Simulation summary

- Pd₂GeSi(100) (P2₁), 9.9 Å thin film: r²SCAN vacuum work function 4.60 eV